{"formula": "Ta2WMo2 (010) surface", "sg": "Fmm2", "case": "film thickness 9.1 Å", "xc": "GGA-PBEsol", "specific surface energy [J m-2]": 2.97}
{"formula": "Al8As7Sb", "sg": "Cm", "case": "neutral Al antisite on the As site (AlAs) (site 4 of 7), periodic cell with 32 atoms", "xc": "r²SCAN", "remark": "doubtful: the moment doesn't fit the electron count, so bands are partly filled on this k-mesh", "net spin magnetic moment per cell [Bohr magnetons]": 1.333, "largest on-site spin moment [Bohr magnetons]": 0.216}
{"formula": "TaNb2N3", "sg": "Imm2", "xc": "HISS", "electronic DOS in a window of about ±0.4 eV centered on the Fermi energy [states/eV per atom]": 0.028}
{"formula": "Tl2O2ClBr", "sg": "Pmm2", "case": "2D form, number of layers: 3", "xc": "LAK", "computed E_g (direct) [eV]": 0.959}
{"formula": "lithium niobate-type magnesium titanium trioxide", "xc": "LDA+U", "m_e* [m₀]": 1.59}
{"formula": "Nb3Ni5Sb5", "sg": "C2", "xc": "r²SCAN", "formation energy from the elements [eV/atom]": -0.37}
{"formula": "CaLa3Te4", "sg": "Cmmm", "case": "neutral vacant Ca site (VCa), 32-atom cell, chemical potentials of the pure elements", "xc": "optB88-vdW", "remark": "doubtful: it includes the strain energy of another functional's geometry", "E_f [eV]": 1.49}
{"formula": "Sc4PAsBi2", "sg": "P2/m", "case": "neutral Sc vacancy (next to 2 As, 3 Bi and 1 P), 32-atom cell, from the pure elements", "xc": "mBEEF", "remark": "doubtful: it includes the strain energy of another functional's geometry", "E_f [eV]": 3.38}
{"formula": "Y4SeS2 (11-20) surface", "sg": "R-3m", "case": "film thickness 3.8 Å", "xc": "r²SCAN", "work function φ [eV]": 2.87}
{"formula": "CsLi2YBr6", "sg": "P1", "xc": "DD-r2SCANH", "computed largest gap near E_F [eV]": 7.478, "computed E_LUMO − E_HOMO [eV]": 7.478}
{"formula": "MgZr4Zn (110) surface", "sg": "P4/mmm", "case": "film thickness 4.4 Å", "xc": "LDA", "work function φ [eV]": 3.22}
{"formula": "SrAs (100) surface", "sg": "Immm", "case": "film thickness 13.7 Å", "xc": "HISS", "electron affinity (EA) [eV]": 2.48}
{"formula": "La2AgSi", "sg": "P21/m", "case": "neutral Si interstitial (Si_i), periodic cell with 32 atoms", "xc": "LDA", "electronic DOS in a window of about ±0.4 eV centered on the Fermi energy [states/eV per atom]": 0.901}
{"formula": "In3Ga2PAs4", "sg": "Cm", "xc": "GGA-PBEsol", "formation energy from the elements [eV/atom]": -0.24}
{"formula": "trigonal barium silicide", "case": "Sc on the Ba site (ScBa), dopant: Sc, 16.7%", "xc": "r²SCAN", "a-axis length [Å]": 4.024, "length of lattice vector c [Å]": 5.186, "average nearest-neighbor distance at the 6-coordinate dopant site [Å]": 3.057, "relative change in volume per atom [%]": -4.979}
{"formula": "La2PtSi", "sg": "P21/m", "xc": "GGA-PBEsol", "cell volume per atom [Å³/atom]": 24.8}